Computed values

Within CCSD(T)//PBE0-D3(BJ), the gas-phase reaction BH2(iBu) → BH3 + Me2C=CH2 (remark: not checked against measurements) is found to have a ΔH_298K for the reaction of 117.3 kJ/mol.

Within PBE0-D3(BJ)/SMD//B3LYP-D4, the aqueous Si(OH)3-F + H3PO4 reaction (Si-F cleavage) (3 extra explicit H2O, [etchant] = 1 M, associative pathway) (remark: this method missed its lab check) is found to have a free energy of the pre-reaction complex with respect to the isolated reactants at 25 °C of 7.1 kJ/mol, a free energy of the Si–O bond-forming transition state TS1 relative to the isolated reactants at 25 °C of 33.2 kJ/mol, a G(adduct intermediate) − G(separated reactants) at 25 °C of 22.0 kJ/mol, a ΔG(separated reactants → TS2) for Si–F bond cleavage with transfer of hydrogen at 25 °C of 64.5 kJ/mol and a relative free energy of the product complex (PC) at 25 °C, with the sum of the isolated reactants set to zero of 23.6 kJ/mol.